## ordered PbSe₀.₅Te₀.₅ [Pmmn, orthorhombic]
r²SCAN results
volume: 32.2 Å^3/atom